Q: What does DFT (PBEsol) give for diamond cubic Si (1 1 1) (9.5-Å-thick slab passivated with hydrogen)?
A: The ionization potential is 4.80 eV.

Task: estimate the SCAN result for rhombohedral Al2In3PAs4 (11-20) in R3m, #160 (slab thickness = 8.4 Å).
Answer: ionization potential 5.36 eV

Task: estimate the r2SCAN+D3(BJ) result for an isolated sheet of rhombohedral Sb2SeTe2 in R3m, #160 (layer number N = 1) (remark: doubtful).
Answer: ionization potential 5.04 eV

Q: What does DFT (PBEsol) give for β-Ga2O3 (1 0 0) (slab thickness = 11.9 Å)?
A: The ionization potential is 7.07 eV.

Q: What does r2SCAN meta-GGA give for an isolated sheet of Sb2TeS2?
A: The ionization potential is 5.21 eV.

Task: estimate the DFT (PBE) result for the (100) surface of LaAgOS in P4/nmm (8.2 Å film).
Answer: ionization potential 4.09 eV

Q: What does DFT (PBE) give for orthorhombic NbGaO4 (0 1 0) in Cmmm, #65 (slab thickness = 6.7 Å)?
A: The ionization potential is 7.23 eV.

Task: estimate the BLYP result for rhombohedral ordered Ge0.25Si0.75 (11-20) in R3m, #160 (5.9-Å-thick slab passivated with hydrogen).
Answer: ionization potential 4.60 eV

Q: What does HSE06 hybrid DFT give for trigonal Ge3SSeTe (11-20) in P3m1, #156 (slab thickness = 4.0 Å)?
A: The ionization potential is 5.22 eV.

Q: What does DFT (PBEsol) give for α-CdSO4 (1 0 0) (slab thickness = 6.5 Å)?
A: The ionization potential is 7.66 eV.

Q: What does DFT (PBEsol) give for the (11-20) surface of NaAuSe in P63/mmc (6.6 Å film)?
A: The ionization potential is 5.15 eV.

Task: estimate the DFT (PBE) result for tetragonal NbTaMgO6 (1 0 0) in P-42_1m, #113 (slab thickness = 9.5 Å).
Answer: ionization potential 7.71 eV

Q: What does DFT (PBEsol) give for orthorhombic ordered Ga0.2Al0.8As (0 1 0) in Imm2, #44 (slab thickness = 10.1 Å)?
A: The ionization potential is 5.24 eV.

Task: estimate the r2SCAN meta-GGA result for the (11-20) surface of InScZnO4 in R3m (6.8 Å film).
Answer: ionization potential 5.67 eV

Q: What does PBE+rVV10L give for NaCl-type TlBr (0 0 1) (slab thickness = 10.2 Å)?
A: The ionization potential is 5.50 eV.

Q: What does DFT (PBE) give for trigonal Si2CGe (11-20) in P3m1, #156 (slab thickness = 8.6 Å)?
A: The ionization potential is 4.47 eV.